Task: estimate the r²SCAN hyperfine tensor result for diamond NV⁻ (back-site Si).
Answer: dipolar coupling b of ¹³C at C1 25.8 MHz